crystal; symmetry; theory; result
V₃Mo₂Ru; P4/mmm, tetragonal; r²SCAN; "average Bader volume of V 10.2 Å³; average Bader volume of Mo 17.4 Å³; average Bader volume of Ru 18.4 Å³"
Sr2MgIr4Ga3; P-4m2; r²SCAN; "average Bader volume of Sr 17.4 Å³; average Bader volume of Mg 5.9 Å³; average Bader volume of Ir 27.0 Å³; average Bader volume of Ga 14.6 Å³"
CsLiP2O6; Fdd2; r²SCAN; "average Bader volume of Cs 36.5 Å³; average Bader volume of Li 3.1 Å³; average Bader volume of P 2.9 Å³; average Bader volume of O 17.7 Å³"
Sc₂Au₄ZnAl; R3̄m, rhombohedral; r²SCAN; "average Bader volume of Sc 10.2 Å³; average Bader volume of Au 24.2 Å³; average Bader volume of Zn 13.7 Å³; average Bader volume of Al 9.0 Å³"